First-principles data

Crystal, Space group, Method, Formation energy [eV per atom]
Cd(OH)F, P212121, r2SCAN, -1.70
LiB26N26, "P-3, no. 147", r2SCAN+D4, -1.35
BiBO3, "P2_12_12_1, no. 19", r2SCAN, -1.97
KAl2O2N, Amm2, r2SCAN+rVV10, -2.31